ScSbV2O8 in P2 by PBEsol → V/N 19.3 A^3/atom
tetragonal CaFeRuGe<sub>2</sub> in I-4m2 by PET-OMat-S (machine-learned potential) → C<sub>44</sub> 51.90 GPa, Poisson's ratio (Voigt–Reuss–Hill average) 0.313, longitudinal wave speed c<sub>L</sub> in a polycrystal 4.793 km s⁻¹, speed of sound (shear waves, polycrystal) 2.500 km s⁻¹, Debye temperature (elastic) 319.6 K
trigonal ZrP<sub>2</sub>O<sub>6</sub>F<sub>2</sub> in P-3m1 by vdW-DF-cx → lowest optical-branch frequency at the BZ center (negative for an imaginary mode) -31.53 cm-1
trigonal CoAuCu in P3m1, +2% biaxial strain in the (11-20) plane by LDA → magnetization M 0.55 μ_B/atom
Cs2OsO2F4 in C2/m, +2.4% uniaxial strain along [001] by DD-r2SCANH → calculated direct gap E<sub>g</sub>,dir 5.651 eV
tetragonal V<sub>2</sub>Cr<sub>3</sub> in I4/mmm by MACE-MPA-0 (machine-learned potential) → K<sub>0</sub> 243 GPa
tetragonal lutetium arsenate (LuAsO<sub>4</sub>) in I4<sub>1</sub>/a, on the lattice of LuVO4 by PBEsol → lowest optical-branch frequency at the BZ center (negative for an imaginary mode) 117.1 cm-1, mean high-frequency relative permittivity 4.167, long-wavelength index of refraction (isotropic average) 2.041, Δn (n<sub>e</sub> − n<sub>o</sub>) -0.052
tetragonal BeCuAgSiS<sub>4</sub> in I-4 by r²SCAN → static dielectric constant ε<sub>0</sub> 8.5
cubic Sr<sub>2</sub>LuPO<sub>6</sub> in Fm-3m, started as C2/m by r²SCAN → calculated density 6.750 g/cm3, average distance from each atom to its closest neighbor 1.976 angstrom, a-axis lattice constant 7.773 angstrom, shortest Lu–X distance (X any atom) 2.160 angstrom
orthorhombic Hf<sub>2</sub>VSi<sub>2</sub>Ge in Cmmm by PBEsol → V/N 15.9 A^3/atom
Hf2VTiN4 in Pmm2 by r²SCAN → V/N 10.7 A^3/atom
tetragonal MoPt<sub>4</sub> in I4/m, -1% biaxial strain in the (001) plane by mBEEF → N(E) within ~0.2 eV of E<sub>F</sub> 0.870 states/eV per atom, strain energy 4.111 meV per atom, average of the two in-plane principal stresses (tension taken as positive) -4.420 GPa